MACE-MPA-0 (machine-learned potential) run on Sc2Ag3 intermetallic in I4/mmm, Cu on the Ag site (next to 9 Ag and 5 Sc), 1 in 15 finished: substitution energy E_sub = 0.22 eV
rev-vdW-DF2 run on tantalum rhodium carbide Ta2RhC in R-3m, Mo on the Ta site, 1 in 14 (remark: doubtful: it includes the strain energy of another functional's geometry) finished: substitution energy E_sub = 1.03 eV
r2SCAN run on Ba4SrInAl5 intermetallic in P-6m2, La on the Ba site (14-fold site), 1 in 12 (remark: doubtful) finished: substitution energy E_sub = -0.53 eV
PBEsol run on K2ZnGe2O6 in C222_1, In on the Zn site, 1 in 4 finished: substitution energy E_sub = 1.38 eV
r²SCAN+D3(BJ)-ATM run on potassium lanthanum titanium oxide KLaTi2O6 in C2/m, N on the O site (4-fold site), 1 in 18 finished: substitution energy E_sub = 5.23 eV
mBEEF run on Pb4Sn3S2Te5 in P1, Al on the Sn site (next to 3 S and 3 Te), 1 in 6 (remark: doubtful: it includes the strain energy of another functional's geometry) finished: substitution energy E_sub = -0.35 eV
PBEsol run on fluorite-type PtSn2, Al on the Sn site, 1 in 16 finished: substitution energy E_sub = -0.52 eV
r2SCAN run on calcium tin oxide CaSnO3 in R-3, Pd on the Ca site, 1 in 6 finished: substitution energy E_sub = 6.88 eV